With hybrid DFT (HSE06), we obtain for the (110) face of Cu2Tl2GeTe4 (space group Fmm2, No. 42) (film thickness 4.1 Å) a calculated band gap of 1.20 eV.
Calculations on Ga2GeTe (space group I-42d, No. 122) with hybrid DFT (HSE06) yield a calculated band gap of 0.95 eV.
With DFT (r2SCAN), we obtain for the (101) surface of MnFe2Co3 (space group P4/mmm) (10.7 Å film) a calculated band gap of 0.00 eV.
With DFT-PBEsol, we obtain for Rh4Zr4Sb3As (space group P-43m, No. 215) a calculated band gap of 1.26 eV.
Calculations on Mn3B2 (space group P4/mbm, No. 127) with PBEsol+DMFT yield a calculated band gap of 0.00 eV.
Calculations on the (110) face of HfInAgS3 (space group Cmcm, No. 63) (film thickness 3.5 Å) with DFT-PBEsol yield a calculated band gap of 0.00 eV.
Calculations on the (110) face of Al3Rh2Nb (space group P4/mmm, No. 123) (film thickness 6.2 Å) with r2SCAN+SOC yield a calculated band gap of 0.00 eV.
Calculations on Zr2SeS3 (space group Pm, No. 6) with HSE06+D3(BJ) yield a calculated band gap of 1.43 eV.
Calculations on the (11-20) surface of Fe2Ni5 (space group R-3m) (4.9 Å film) with DFT (r2SCAN) yield a calculated band gap of 0.00 eV.
With HISS, we obtain for the (11-20) face of Nb2Ta2C3 (space group R-3m, No. 166) (film thickness 7.8 Å) a calculated band gap of 0.00 eV.
With DFT (LDA), we obtain for gamma-TeO2 a calculated band gap of 3.00 eV. As measured, TeO2 (P41212) has an optical gap of 3.5 eV.
With hybrid DFT (HSE06), we obtain for the (010) face of AlNiW (space group Cmmm, No. 65) (film thickness 14.7 Å) a calculated band gap of 0.00 eV.
Calculations on the (100) surface of MgTiO3 (space group P-1) (10.0 Å film) with sX-LDA yield a calculated band gap of 5.15 eV. Experimentally, bulk MgTiO3 (geikielite, R-3) has a band gap of 3.7 eV.
With SOGGA, we obtain for the (010) surface of PtNiCu6 (space group C2/m) (3.6 Å film) a calculated band gap of 0.00 eV.
With HSE12s, we obtain for the (100) face of AlCd2AgO4 (space group I-42m, No. 121) (film thickness 12.6 Å) a calculated band gap of 1.66 eV.
With HSE12s, we obtain for Ni3Pt2Co2 (space group C2/m, No. 12) a calculated band gap of 0.00 eV.
With DFT (r2SCAN), we obtain for TiHf5Si6 (space group C2, No. 5) a calculated band gap of 0.00 eV.
With hybrid DFT (HSE06), we obtain for Y2C (space group P-3m1) a calculated band gap of 0.00 eV. Experiment gives Y2C (R-3m) a band gap of 0 eV (metallic, no gap).
With hybrid DFT (HSE06), we obtain for the (10-10) face of CoTlCl3 (space group P6_3/mmc, No. 194) (film thickness 17.6 Å) (remark: doubtful: the cells may be in different spin or electronic states, so their differences needn't come from the stated change) a calculated band gap of 3.87 eV.
With evGW0@r2SCAN, we obtain for Ga2ScF9 (space group P-3m1, No. 164) a calculated band gap of 10.87 eV.
Calculations on AlZn4Pd5 (space group P4/mmm, No. 123) with HISS yield a calculated band gap of 0.00 eV.
Calculations on Fe4YAs2 (space group P4_2/mnm, No. 136) with DFT (r2SCAN) yield a calculated band gap of 0.00 eV.
With optB88-vdW, we obtain for the (001) face of AlHf8 (space group I4/mmm, No. 139) (film thickness 8.5 Å) a calculated band gap of 0.00 eV.
Calculations on Ni4PtFe3 (space group Cmmm, No. 65) with WC yield a calculated band gap of 0.00 eV.